{"formula": "rhombohedral Co₃NiO₈", "sg": "R3̄m", "case": "free-standing 2D crystal, 1 ML", "xc": "r2SCAN+rVV10", "density of states within about 0.2 eV of the Fermi level [states/eV per atom]": 0.571, "spin polarisation near the Fermi level [%]": -99.95, "largest spin moment on one atom [μB]": 0.753}
{"formula": "NiSi₂", "case": "(311) thin film, ~15 Å thick", "xc": "HSE06", "density of states within about 0.2 eV of the Fermi level [states/eV per atom]": 0.155}
{"formula": "LaAu₂ZnAl", "case": "(100) thin film, thickness ≈ 8 Å, Ge substituted for the outermost Al", "xc": "WC", "density of states within about 0.2 eV of the Fermi level [states/eV per atom]": 0.572}
{"formula": "V4Pd5", "sg": "I4/mmm", "case": "(001) surface, 5.5 Å film", "xc": "r2SCAN", "density of states within about 0.2 eV of the Fermi level [states/eV per atom]": 1.116}
{"formula": "tetragonal TaPt₂", "sg": "I4/mmm", "case": "(001) slab, 4.2 Å thick film", "xc": "HSEsol", "density of states within about 0.2 eV of the Fermi level [states/eV per atom]": 0.881}
{"formula": "TaNiGa", "sg": "P-62m", "case": "(10-10) surface, 16.3 Å film", "xc": "HSE06", "density of states within about 0.2 eV of the Fermi level [states/eV per atom]": 0.517}
{"formula": "PdZrSb₂", "case": "(100) thin film, ≈8-Å-thick layer with the outermost Sb substituted by Bi, indices in the ordered crystal's lattice basis", "xc": "PBEsol", "remark": "doubtful", "density of states within about 0.2 eV of the Fermi level [states/eV per atom]": 0.684}
{"formula": "trigonal Co₃Si₂", "sg": "P3̄m1", "case": "(0001) slab, 9.3 Å thick film", "xc": "HISS", "density of states within about 0.2 eV of the Fermi level [states/eV per atom]": 0.362}
{"formula": "hexagonal Y₃CuAl₅", "sg": "P6̄2m", "case": "(101̄0) slab, 6.0 Å thick film", "xc": "r2SCAN", "density of states within about 0.2 eV of the Fermi level [states/eV per atom]": 0.777}
{"formula": "WCrB", "sg": "Immm", "case": "(100) surface, 7.6 Å film", "xc": "TASK", "density of states within about 0.2 eV of the Fermi level [states/eV per atom]": 0.646}
{"formula": "V4Rh", "sg": "C2/m", "xc": "optB88-vdW", "density of states within about 0.2 eV of the Fermi level [states/eV per atom]": 0.873}
{"formula": "B2 RhZn", "xc": "LDA (VWN)", "density of states within about 0.2 eV of the Fermi level [states/eV per atom]": 0.799, "mean Fermi velocity [10⁵ m/s]": 4.645}
{"formula": "trigonal HfPdNiAl", "sg": "P3̄m1", "xc": "HISS", "density of states within about 0.2 eV of the Fermi level [states/eV per atom]": 0.411}
{"formula": "VPdAu", "sg": "I4mm", "case": "(110) surface, 9.7 Å film", "xc": "r2SCAN", "density of states within about 0.2 eV of the Fermi level [states/eV per atom]": 0.918}
{"formula": "hexagonal ZrIrP", "sg": "P6̄2m", "case": "(101̄0) slab, 5.5 Å thick film", "xc": "rev-vdW-DF2", "density of states within about 0.2 eV of the Fermi level [states/eV per atom]": 0.767}
{"formula": "RuCoNi2", "sg": "R-3m", "case": "(11-20) surface, 3.8 Å film", "xc": "r2SCAN", "density of states within about 0.2 eV of the Fermi level [states/eV per atom]": 1.114, "spin polarisation near the Fermi level [%]": -40.47, "largest spin moment on one atom [μB]": 2.077}
{"formula": "tetragonal W₄Ir₅Zn", "sg": "P4/mmm", "xc": "PBEsol", "density of states within about 0.2 eV of the Fermi level [states/eV per atom]": 0.434, "shear modulus (Hill average) [GPa]": 174.7, "Young's modulus (Hill average) [GPa]": 443.9, "elastic constant C11 [GPa]": 650.2, "elastic constant C12 [GPa]": 109.6, "elastic constant C13 [GPa]": 230.0}
{"formula": "monoclinic Mn₂Fe₃Ni₂", "sg": "C2/m", "case": "(100) slab, 4.9 Å thick film", "xc": "LDA", "remark": "not the ground state", "density of states within about 0.2 eV of the Fermi level [states/eV per atom]": 1.515, "spin polarisation near the Fermi level [%]": -2.38, "largest spin moment on one atom [μB]": 2.683}
{"formula": "LaCuIn2", "sg": "Cmcm", "case": "(110) surface, 8.3 Å film", "xc": "r2SCAN", "density of states within about 0.2 eV of the Fermi level [states/eV per atom]": 0.739}
{"formula": "cubic Mg₂Rh₆C", "sg": "Fm3̄m", "case": "(111) slab, 18.1 Å thick film", "xc": "r2SCAN", "density of states within about 0.2 eV of the Fermi level [states/eV per atom]": 0.730}
{"formula": "trigonal HfNbCSn", "sg": "P3̄m1", "case": "(112̄0) slab, 6.5 Å thick film", "xc": "HSE06", "density of states within about 0.2 eV of the Fermi level [states/eV per atom]": 0.471}
{"formula": "PdAu2Al6", "sg": "Immm", "xc": "HSEsol+SOC", "density of states within about 0.2 eV of the Fermi level [states/eV per atom]": 0.288}
{"formula": "tetragonal Sc₃Ru₂Cu", "sg": "P4/mmm", "case": "(110) slab, 6.8 Å thick film", "xc": "vdW-DF-C09", "remark": "doubtful", "density of states within about 0.2 eV of the Fermi level [states/eV per atom]": 0.914}
{"formula": "hexagonal Cu₃Al", "sg": "P6₃/mmc", "case": "(101̄0) slab, 8.9 Å thick film", "xc": "HSE06", "density of states within about 0.2 eV of the Fermi level [states/eV per atom]": 0.229}